Within LDA, rhombohedral TlSbTe$_2$ (space group R3m) (remark: without LO-TO splitting) is found to have a highest-frequency Γ mode without LO–TO splitting of 146 1/cm.